First-principles data

the reaction Ru(CO)* → Ru* + CO* on Ru(10-15)
functional: r2SCAN+rVV10//rev-vdW-DF2
remark: this method puts whole depositions too far uphill
reaction energy relative to isolated adsorbed species, without coadsorbate interactions: -0.10 eV

decomposition of adsorbed MoO(N(CH3)2) to adsorbed Mo(N(CH3)2) and adsorbed O on Mo(321)
functional: r2SCAN+rVV10//rev-vdW-DF2
remark: this method puts whole depositions too far uphill
reaction energy relative to isolated adsorbed species, without coadsorbate interactions: 0.04 eV